* Li3AlH6 in R-3: DFT (r2SCAN) average atomic basin volume of lithium from Bader analysis 3.5 Å³, average atomic basin volume of aluminum from Bader analysis 4.4 Å³, average atomic basin volume of hydrogen from Bader analysis 11.9 Å³
* Ga2Po5 in I4/m: r2SCAN+rVV10 mh (∥ ab) 0.25 mₑ, hole mass parallel to the c-axis 1.6 mₑ
* HfNiPdPt in Pmmm: DFT (r2SCAN) D(EF) with spin-orbit interaction 0.10 per eV per atom
* ZnNi3(P2O7)2 in P21/c: r2SCAN+U nearest-neighbour bond length d(P–O) 1.50 Å, nearest-neighbour bond length d(Ni–O) 2.02 Å, nearest-neighbour bond length d(Zn–O) 2.12 Å
* Rb2Tm2ZrS6 in C2/m: r2SCAN+rVV10 me* 0.78 mₑ
* NaUO2(BO3) in Pbcm: r2SCAN shifted to the HSE06 gap energy at which direct absorption first reaches 1 per micrometre 4.08 eV, theoretical energy difference ΔE (absorption onset minus band gap) 0.17 eV, energy at which direct absorption first reaches 10 per micrometre 4.15 eV, direct absorption coefficient at 589 nm 0.00 per μm, photovoltaic efficiency limit of a 0.5 μm film from direct optical transitions 0.0 %
* ordered YTe0.75Se0.25 in Cmmm: r2SCAN+rVV10 hyperbolic bandwidth 0.00 eV, average imaginary part of the interband relative permittivity (800–2500 nm) 22
* Cs2Rb2BeAs2 in R-3m: r2SCAN+rVV10 electron DOS mass mde 0.30 mₑ, CB effective density of states at 300 K 4.1e+18 per cm³, CB1–CB2 separation 1.38 eV, effective mass of holes 1.7 mₑ, DOS effective mass m*_DOS (holes) 3.6 mₑ, effective density of states in the valence band at 300 K 1.7e+20 per cm³
* Cu2Au2Zn3 in R-3m: DFT (r2SCAN) dip position in the reflection spectrum 460 nm, reflectance R(λ_dip) 50 %
* AuGaSb in P-1: DFT (r2SCAN) ΔHf -0.1 eV atom⁻¹
* K4P4O12·2H2O in P-1: DFT (r2SCAN) K 3p PDOS per atom integrated over occupied states 6.0, normalized first moment of the occupied K 3p projected density of states about the VBM -10.45 eV, H 1s PDOS per atom integrated over occupied states 0.4, normalized first moment of the occupied H 1s projected density of states about the VBM -5.87 eV, P 3p PDOS per atom integrated over occupied states 1.2, normalized first moment of the occupied P 3p projected density of states about the VBM -5.19 eV
* Sr3AgBiO6 in R-3c: DFT (r2SCAN) mh (∥ ab) 8.4 mₑ, hole mass parallel to the c-axis 3.1 mₑ